Computed values

HSE06 predicts that the neutral Ag vacancy (12-fold site) in Ca₆Ag₁₆N [No. 229] (46-atom cell, from the pure elements) (remark: doubtful: it includes the strain energy of another functional's geometry) has a ΔEf of 0.84 eV.
PBEsol gives K2MgZrSe2S2 [P2/m] a mean atomic volume of 24.1 Å^3/atom.
HSE06 predicts that BaCuBiSe₃ [No. 2] has a calculated widest DOS gap near the Fermi level EF of 1.456 eV and a calculated occupied-unoccupied gap of 1.456 eV.
HSE06 predicts that an As substitutional on Ge (site 2 of 2) in IrPd₃Ge₂Si₂ [No. 6] (25% As) has a mean density of states in a window of roughly ±0.4 eV centred on EF of 0.212 states/eV per atom.